First-principles data

## glassy Fe81B12P7
r2SCAN results
remark: a learned potential made the glass
density: 7.279 g/cc
CN_avg: 12.18
average bond length: 2.510 Å
formation energy: -0.006 eV atom⁻¹

## amorphous Ta66N34
r2SCAN results
remark: a learned potential made the glass
density: 14.544 g/cc
CN_avg: 10.117
average bond length: 2.716 Å
formation energy: -0.635 eV atom⁻¹